Calculated properties

ThCd3 [Pm-3m] by r2SCAN -> magnetic moment 0.00 μB/atom
SnScCsSe4 [Pm] by r2SCAN+rVV10 -> magnetic moment 0.00 μB/atom